Calculations on NaMg14V in P-6m2 with GGA-PBEsol yield a density of states within about 0.4 eV of the Fermi level of 0.524 states/eV per atom, a spin polarisation near the Fermi level of 11.78 % and a largest spin moment on one atom of 2.550 μB. With GGA-PBEsol, we obtain for TaNbN₂ in P6̄, No. 174 ([0001] axis strained by +3%, remaining dimensions unchanged) a density of states within about 0.4 eV of the Fermi level of 0.141 states/eV per atom, an energy relative to the unstrained cell of 18.64 meV/atom and a uniaxial stress, positive in tension of 17.58 GPa. With GGA-PBE, we obtain for Hf₅VCN₅ in P3m1, No. 156 (at p = 8 GPa) a density of states within about 0.4 eV of the Fermi level of 0.393 states/eV per atom. With optB88-vdW, we obtain for AlPN2 in P3m1 a density of states within about 0.4 eV of the Fermi level of 0.166 states/eV per atom.